Crystal  Case  Functional  Electronic density of states at the Fermi level N(EF) [states/eV per atom]
ZnSiS₃  nanosheet  GGA-PBE  0.228